crystal & space group & system & functional & band gap by G0W0 from HSE06 with spin-orbit coupling [eV] & splitting of the conduction edge between the spins by G0W0 from HSE06 with spin-orbit coupling [eV] & margin from the conduction edge up to the lowest empty d level by G0W0 from HSE06 with spin-orbit coupling [eV] \\
\hline
CrSbO4 & I41md & start: HSE06 & spin-polarised G0W0 from HSE06 (with PBE+U's spin-orbit coupling added) & 3.33 & 0.00 & 1.39 \\
MnF2 & P-3m1 & start: HSE06 & spin-polarised G0W0 from HSE06 (with PBE+U's spin-orbit coupling added) & 6.94 & 0.62 & 2.77 \\
FeO & P2$_{1}$/m, #11 & start: HSE06 & spin-polarised G0W0 from HSE06 (with PBE+U's spin-orbit coupling added) & 1.61 & 0.00 & 2.23 \\
RbLiMnO2 & I-4m2 & start: HSE06 & spin-polarised G0W0 from HSE06 (with PBE+U's spin-orbit coupling added) & 3.41 & 0.00 & 1.96 \\